Calculated properties

Compound	Symmetry	Case	Method	Calculated Eg^dir [eV]	measured
inverse spinel magnesium indium sulfide	Imma	-	HSE06	2.01	-
perovskite lanthanum rhodate	-	on the r2SCAN structure	QSGW	2.54	band gap 1.6 eV (perovskite, approximate value)